crystal, space group, system, method, remark, result, experimental value
"hydrogenated amorphous silicon carbonitride (a-SiCN:H, 21 at.% H, Si46N32C26H28 cell)", -, "reaction Si-C + NH3 → Si-NH2 + H-C of one molecule with one Si-C bond, before exposure to the molecule, at one typical 1.88 Å bond joining the target Si (neighbors: 2 N, 2 C) to the leaving C (neighbors: 1 H, 3 Si, angles to this bond 109°, 114° and 116°)", r²SCAN+rVV10, the glass is a bond-switching model, Bader charge of the attacked Si 2.86 e; Bader charge of the leaving C -1.90 e, -
N segregated to the Σ17 (530)[001] symmetrical tilt grain boundary in body-centered cubic Mo, -, "interstitial occupancy, solute areal density of 3.46×10¹⁴ cm⁻²", PBEsol + Landauer transport, the same calculation in r2SCAN missed its lab check on pure metals' clean boundaries; may not be converged, specific resistance added to the clean boundary's 0.113 fΩ m²; specific resistance 0.924 fΩ m²; mean electron reflection probability 53.3 %; Landauer conductance per area 0.5771 ×10¹⁵ S/m², -
the aqueous equilibrium [Si(C2H4NO2)(OH)4]⁻ + H2O ⇌ [Si(C2H4NO2)(OH)5]²⁻ + H⁺, -, "ligand, in any protonation state: glycinate", PBE0-D3(BJ)/SMD//B3LYP-D4 with no outer waters and a literature proton hydration energy, the same calculation in ωB97M-V/SMD missed its lab check; the method's mean absolute error on like measurements is 4.1 log units, pKa at 25 °C 26.0, -
bare Ta(110) surface, -, "ordered monolayer of the thiol C12H26S (R-SH → RS* + ½ H2, R = dodecyl), 3.72 molecules/nm², 2 per cell", BEEF-vdW on rev-vdW-DF2 geometries, this kind of calculation missed its lab check; such changes were mostly too negative, change in work function on coating -2.04 eV, -
gaseous HfH(NMe2)3, -, name: tris(dimethylamido)hydridohafnium, ωB97X-D3(BJ), -, Hf-H distance (center to ligand) 1.896 Å; Hf-N distance (center to ligand) 2.027 Å; H-Hf-N angle 108 degrees; N-Hf-N angle 111 degrees, -
"MeSH adsorbed on amorphous Si2N2O with 1.7 NH2, 3.4 OH and 3.4 NH per nm²", -, "undissociated, 0.85 molecules/nm²", RPBE-D3//r²SCAN+rVV10, "not checked against measurements; one small patch, and a learned potential made the glass; the surface is metastable, as it has a lower form", adsorption energy (negative if bound) -0.55 eV, -
amorphous In-Ga-Zn oxide (In:Ga:Zn = 1:3:6), -, "Ga atom (neighbours O at 1.84, 1.88 and 1.93 Å; H at 1.56 Å; nearest metal Zn at 3.02 Å; 1.56 Å from the defect) at an O vacancy holding one H (charge -1; as H on metal; the missing O was bonded to 2 Ga and 2 Zn; nearest metals Ga at 1.8 Å, Ga at 2.2 Å, Zn at 2.4 Å, Zn at 2.6 Å and Zn at 2.9 Å)", LAK on r²SCAN geometries, "such values missed their lab check; a learned potential made the glass; metals trap two of the electrons, and in HSE06 such forms are almost never as stable as charge +1; the sign means little, as η is near 1", quadrupole coupling C_Q of ⁷¹Ga -18.0 MHz; field-gradient asymmetry η 0.94, -
α-Al2O3, -, Si interstitial (Si_i), r²SCAN, -, "distance from the Si atom to its nearest neighbour, O (charge +4) 1.77 Å; distance from the Si atom to its nearest neighbour, O (charge +3) 1.63 Å; distance from the Si atom to its nearest neighbour, O (charge +2) 1.66 Å; distance from the Si atom to its nearest neighbour, O (charge 0) 1.83 Å; distance from the Si atom to its nearest neighbour, O (charge -2) 1.72 Å; distance from the Si atom to its nearest neighbour, Al (charge -4) 2.18 Å", -
"aqueous conversion of [Sb(C6H4O2)(OH)(H2O)] (seesaw, singlet, ligand bound by 2 phenolic O) to [Sb(C6H4O2)(OH)(H2O)2] (square pyramidal, singlet, ligand bound by 2 phenolic O)", -, "balanced by liquid water; ligand, in any protonation state: catecholate", r²SCAN-D4/SMD//B3LYP-D4 with no outer waters, not checked against measurements, standard Gibbs energy change at 25 °C 7.5 kJ/mol, -
isolated system of one neutral calcium atom and one neutral vanadium atom, -, "lowest electronic state found, relative to the separated-atom limit", scalar-relativistic PBE0, not checked against measurements, interaction energy (0.2 Å apart) 8815.7 eV; interaction energy (0.25 Å apart) 5543.5 eV; interaction energy (0.3 Å apart) 3633.9 eV; interaction energy (0.35 Å apart) 2460.6 eV; interaction energy (0.4 Å apart) 1713.9 eV; interaction energy (0.45 Å apart) 1233.8 eV, -
anatase TiO2, -, "(112) film at 0% biaxial strain, space group I41/amd, the ideal anatase cell's axes a ≤ b", DFT-LDA, the same calculation in r2SCAN+rVV10 missed its lab check; r2SCAN+rVV10 missed a lab check of how strain shifts anatase's soft mode, soft-mode frequency along a 240 cm-1; soft-mode frequency along b 240 cm-1; soft-mode frequency along c 347 cm-1; soft-mode share of the ionic permittivity along a 0.38; soft-mode share of the ionic permittivity along b 0.38; soft-mode share of the ionic permittivity along c 1, -
Al3Ta(213) surface, No. 139, "outer planes as cut: Ta/Al/Al/Al at depths of 0.0/0.4/0.7/1.1 Å, axes: 3.8 × 3.8 × 8.6 Å", rev-vdW-DF2, not checked against measurements, work function 4.1 eV, "Al3Ta (phase not stated): work function 3 eV (1500 K, approximate)"